ordered Hf₀.₅Zr₀.₅O₂ [Pc, No. 7], nitrogen at an interstitial site (Nᵢ), M_tot = 1 μ_B at q = +4, M_tot = 0 μ_B at q = +3, metastable state at q = +3 by DD-r2SCAN (remark: one charge is never the lowest (negative U); an unsure charge correction; such values missed their lab check) → vertical emission energy if radiative (electron capture at charge +4) 3.34 eV
Ge-for-W substitution in amorphous W₂C, avg. over sites by RPBE on r2SCAN geometries (remark: not checked against measurements; a learned potential made the glass) → substitution energy (against bulk Ge and bulk W) 1.03 eV
NO adsorbate on Ru(0001) predosed with 2.9 tmm per square nanometre, 1.02 nm² cell, tmm: trimethylenemethane by rev-vdW-DF2 (remark: this method missed its lab check on clean surfaces) → adsorption energy (negative if bound) -2.84 eV, change in adsorption energy from the clean surface (positive if weaker) 0.02 eV
GaN in the zinc blende structure with As on 4.17% of anion sites, σ = 0, Ga₄₈N₄₆As₂ supercell by HSE06 on r2SCAN+rVV10 geometries (remark: not checked against measurements) → energy relative to the wurtzite phase 19.7 meV per formula unit